Computed values

[PBE0-D4//rev-vdW-DF2] gaseous Mn2(C4H14NSi2)4 in the saturated vapor over solid Mn2(C4H14NSi2)4 (C4H14NSi2 has SMILES C[SiH](C)[N-][SiH](C)C), molecular solid, space group: P-1, formula units per primitive cell: 1 (remark: the same calculation in rev-vdW-DF2 missed its lab check on differences between like compounds; melting and decomposition are ignored; this method overstates metal-organics' vapor pressures, on average over tenfold; the crystal's bond lengths may be wrong, to judge by measurements; a very soft mode may overstate the entropy and pressure): mole fraction at T(P_vap = 1 Torr) = 0.99
[HISS] interstitial hydrogen near the interface between Al2O3 and Si(001), 0.2 Å into the amorphous Al2O3 from interface 1, the upper (001) face of Si against Al2O3, bonded to 1 O at charge +1, bonded to 1 Si at charge -1 (remark: one site in one model; includes a wider rearrangement of the stack; its rebonding leaves an atom further out short of a bond; not converged with the cell's size; its depth differs with its charge; the same calculation in HSE06 missed its lab check): effective correlation energy U_eff at charge state 0 = -0.39 eV
[PBEsol on HSE06 geometries] monoclinic hafnium oxide [P2_1/c, no. 14], W replacing Hf next to Y replacing Hf, charge -1, spin 1, about C1 symmetry, nucleus: W with 7 O at 1.99 to 2.19 Å, part of the defect and with the most spin: Voronoi spin population of the atom = 1.361 electrons
[rev-vdW-DF2//r²SCAN+rVV10] HfF4(100), ligand transfer F* + Sn(CH3)4 → CH3* + SnF(CH3)3, which hands CH3 to a top Hf atom (originally bonded to 6 F), 1.52 nm² cell (remark: not checked against measurements): adsorption energy E_ads prior to reaction, with negative values for exothermic adsorption = -0.33 eV, energy of the separated products relative to the separated reactants = 1.18 eV, reaction energy from the separated reactants to the adsorbed products, before desorption = -0.32 eV, desorption energy (E_des) of the gas-phase product = 1.50 eV
[HISS] zinc-blende ZnSe [F-43m], Ge on Zn's site, net spin 1 μB at charge +1 and 0 μB at charge 0 (remark: from an extrapolated curve; such barriers missed their lab check, and real ones can be far lower): classical e⁻ capture barrier (CCD curve crossing, q_initial = +1) = 0.33 eV
[ωB97M-V/SMD//B3LYP-D4] the aqueous cleavage of the Sn-O bond of Sn(OH)3-OZn(OH)(H2O)2 (a cluster model of an oxide of In, Ga, Zn or Sn, such as IGZO or ITO) by oxalic acid, 3 further explicit waters, etchant at 1 mol/L, a path on which the metal first binds the new group (remark: this method missed its lab check; includes the metal's uptake of water; the metal may hold too few waters; forms with a further bridge, which can be much lower, were left out): ΔG of the reactant complex vs. separated reactants (25 °C) = -130.0 kJ/mol, Gibbs energy of activation Δ‡G for TS1 measured from the isolated reactants (formation of the Sn-O bond, 25 °C) = -123.3 kJ/mol, G(first intermediate) − G(separated reactants) at 25 °C (intermediate with the bond intact and a new non-water group on the metal) = -155.6 kJ/mol, ΔG(separated reactants → transition state 2) for forming the Sn–O bond at 25 °C = -133.7 kJ/mol, free energy of intermediate 2, with the bond unbroken and a new non-aqua ligand on the metal centre, relative to the isolated reactants at 25 °C = -195.6 kJ/mol, Gibbs energy of the third transition state relative to the separated reactants (Sn-O forms, Sn-O breaks and H transfer, 25 °C) = -113.2 kJ/mol
[rev-vdW-DF2] bare (0001)-oriented Ru, band of the symmetric Ru-N stretch of NH2 bonded to two Ru (2 modes per cell) at the reacting site after the step N2H4 → NH2* + NH2* (N2H4 dissociates at its N-N bond), cell covering 1.0 square nanometres (remark: not checked against measurements; the product may have lower forms): I_IR per cell (E ⊥ surface) = 0.9 km/mol
[r²SCAN+rVV10//rev-vdW-DF2] sublimation 1/2 Er2(OtBu)2(C5H5)4(s) → ErC14H19O(g), molecular solid crystallizing in P21/c, primitive cell containing 2 formula units (remark: the same calculation in rev-vdW-DF2 missed its lab check on differences between like compounds): E_sub (no ZPE or thermal corrections) = 194.7 kJ/mol, enthalpy of sublimation at 298 K = 185.4 kJ/mol
[HSE06 on r²SCAN geometries] amorphous In-Ga oxide (In:Ga = 1:2), O atom (bonded to 3 Ga at 1.80 to 2.20 Å), defect-free, quenched sample 4 (remark: such values missed their lab check; a learned potential made the glass): ¹⁷O quadrupolar coupling constant C_Q = -4.35 MHz
[HSE06 ΔSCF on r²SCAN+rVV10 geometries] hydroxylated (-111) face of monoclinic-phase ZrO2 bearing 4.5 bridging OH groups per square nanometer, N atom (bonded to 3 C, and to Zr of the surface) of intact adsorbed NMe3, coverage 0.75 × 10¹⁴ cm⁻² (remark: not checked against measurements): core-level N 1s binding-energy shift (relative to N bonded to 3 C in gaseous NMe3) = -0.22 eV
[r²SCAN on HSE06 geometries] HZO [Pc, no. 7], F replacing O next to La replacing Zr, polar orthorhombic phase, Hf and Zr in alternate (001) planes, charge -1, spin 1/2, on the O site with 1 Hf and 2 Zr at a mean 2.11 Å, about C1 symmetry, nucleus: Zr with 6 O at 2.11 to 2.42 Å and 1 F at 2.17 Å, with the most spin (remark: this charge is never the stable one): Voronoi spin population of the atom = 0.430 electrons
[r2SCAN] bcc tungsten, V_{W}-mediated Zr_{W} diffusion, path: the lowest for long-range travel: E_mig = 1.94 eV
[rev-vdW-DF2] HfI4* + SiI3* → HfI3* + SiI4* on the Si-terminated HfSi(210) surface, Miller indices referred to axes b < c < a (remark: close to its periodic image, so may depend on the cell's size; the barrier may be too low, as DFT didn't follow the whole path; a much lower path may exist): Hf-I bond length in the transition state (breaking bond) = 3.97 angstrom, iodine-silicon distance in the activated complex (bond being formed) = 3.12 angstrom, absolute value of the transition-state imaginary frequency, frozen slab = 33 cm^-1, total net Bader charge of the adsorbed species in the TS geometry = -1.15 e, ZPE correction to the forward barrier = 0.00 eV
[r2SCAN] w-aluminum nitride, S replacing N next to a N-site vacancy, in the q = -2 charge state (remark: such values missed their lab check, which had only other elements): initial-state Al 2p core-level binding energy shift relative to the pristine crystal for an atom 3.6 Å from the defect center = -0.41 eV
[r²SCAN+rVV10] P42/nmc tetragonal ZrO2 containing 6.25% germanium and 6.25% titanium on the metal sites, σ = 0, single SQS configuration, Zr28Ge2Ti2O64 (remark: not checked against measurements): Hill bulk modulus, B_H = 183 GPa, G_H = 46 GPa
[HSE06 on r²SCAN geometries] interstitial Ag impurity in hydrogenated silicon carbonitride dielectric (amorphous SiCN:H, [H] = 21 at.%), defect charge -1, E_F at mid-gap, mean over cells (lowest-energy site in each) (remark: not checked against measurements; the glass is a bond-switching model; the guest binds to a flaw of the glass in some cells; the glass settled further in some cells): solution energy relative to a free Ag atom = -0.79 eV
[HSE06 + transition-state theory with a kT/h prefactor] Si•(O₂Si) dangling bond near the Si(111)/SiO2 boundary, 1.4 Å into the amorphous SiO2 from interface 1, total charge 0, reaction: Si-H + H2O → Si-OH + H2 (remark: one path at one site in one model; not checked against measurements): log10(k_forward [s⁻¹]), ZPE included, at 125 °C = -5.9, log10(k_forward [s⁻¹]), ZPE included, at 400 °C = 2.0, log10 of the ZPE-corrected reverse rate constant in s⁻¹ at 125 °C = -13.5, log10 of the ZPE-corrected reverse rate constant in s⁻¹ at 400 °C = -2.5
[PBEsol] α-cristobalite SiO2(101) with 4.9 single silanols per nm², band of the Hf-O stretch of OH bonded to Hf (mixed with the bend of OH bonded to Hf; the 2nd highest in wavenumber of 3 such; one mode per cell) at the reacting site before the step Hf-O-H* + TiCl4 → Hf-O-TiCl3* + HCl (earlier: HfCl4 binds at O-H and loses Cl as HCl, then H2O replaces the grafted group's Cl with OH, releasing HCl (three times)), 1.6 nm² cell (remark: such values missed their lab check in r2SCAN+rVV10; less sure, as it couples to atoms that were held): wave number (harmonic) = 618 cm^-1
[r²SCAN ΔSCF] a-InGaZnO (In:Ga:Zn = 1:3:6), hydroxyl's O at interstitial H (charge -1; with two electrons trapped on metals) (remark: a learned potential made the glass; some sites may ionize in a larger cell; some sites include a lasting rearrangement of the glass; most sites are probably less stable than at charge +1): 1-sigma scatter of the oxygen 1s core-electron binding energy shift (ΔCEBE) across 32 sites = 0.57 eV
[r²SCAN+rVV10] layered hexagonal (held flat) GaN with Zn on 16.7% of the cation sites and Si on 16.7% of the cation sites, clamped to the wurtzite phase's (0001) plane at -2% biaxial strain, one quasi-random Ga32Zn8Si8N48 cell: mean Bader charge on Ga atoms = 1.67 e, mean Bader charge on Zn atoms = 1.11 e, mean Bader charge on Si atoms = 3.15 e, mean Bader charge on N atoms = -1.82 e
[r²SCAN+rVV10] Mg-substituted polar orthorhombic ZrO2 with Mg on 6.25% of cation sites and 3.12% of the O sites vacant to compensate it, (001) film, +2% biaxial strain, one Zr30Mg2O62 SQS, lowest-barrier unconstrained switching path found, 32 f.u. (remark: not checked against measurements): polarisation switching barrier = 10.9 meV per formula unit
[HSE06-D3(BJ)//r²SCAN+rVV10] bare Si(001)-2×1, reaction B(CH3)3(g) → B(CH3)2* + CH3* (dissociative adsorption; the two halves go to the two atoms of one dimer) at whichever two nearby dimer atoms give the lowest path (bare Si and bare Si), calculated in a cell of 2.36 square nanometers (remark: r2SCAN+rVV10 missed its lab check on barriers): transition-state energy above the adsorbed reactants = 0.20 eV, energy of the activated complex with the isolated reactants taken as zero = -0.49 eV, reverse barrier = 1.70 eV, effective barrier (largest climb from any state to a later one along the reaction path) = 0.20 eV
[DD-PBE0 on HSE06 geometries] zinc-blende GaAs [F-43m], B on Ga's site next to a vacancy of As, charge 0, spin 1/2, about Cs symmetry, nucleus: Ga with 4 As at 2.45 to 2.49 Å, 3.92 Å from the atom with the most spin, mean of 2 alike (remark: this charge is never the stable one; the isotropic part lacks core polarization): isotropic hf interaction constant a of ⁶⁹Ga = 53.9 MHz, ⁶⁹Ga anisotropic hyperfine parameter b (A∥ = a + 2b) = 1.18 MHz
[r2SCAN] a-InGaZnO (In:Ga:Zn = 1:4:1), Ga atom (bonded to 4 O; 2.57 Å from the defect) at interstitial H (charge -1; as a hydroxyl; nearest metals Zn at 2.4 Å, Ga at 2.5 Å, Zn at 2.6 Å, Ga at 2.6 Å and In at 3.1 Å) (remark: such values missed their lab check; a learned potential made the glass; metals trap two of the electrons, and in HSE06 such forms are almost never as stable as charge +1; includes a lasting rearrangement of the glass; the sign means little, as η is near 1): C_Q(⁷¹Ga) = 16.3 MHz, quadrupole asymmetry parameter η = 0.91